First-principles data

SiClI₂ on Si-terminated Mo₃Si(110)
functional: rev-vdW-DF2
d_min(Si–Mo), adsorbate Si to surface Mo: 2.46 Å
d_min(I–Mo), adsorbate I to surface Mo: 2.96 Å
Cl–Si bond length in the adsorbate: 2.09 Å
Si–I bond length in the adsorbate: 2.68 Å

SiH2(NEt2)2 adsorbed on bare Mo(110), coverage 0.65 per nm², intact
functional: vdW-DF2
remark: at best metastable, as a reacted form is lower in r2SCAN+rVV10
d_min(Si_ads-Mo_surf): 2.62 Å